Task: estimate the revPBE result for hafnium niobium oxide (HfNb2O6) (C222, #21) (remark: without LO-TO splitting).
Answer: top optical phonon 865 cm-1

Q: What does PBEsol give for intermetallic AlRhCo2 (R-3m, #166)?
A: The density of states within about 0.2 eV of the Fermi level is 1.307 states/eV per atom, the mean Fermi velocity is 2.266 10⁵ m/s and the largest spin moment on one atom is 1.023 μB.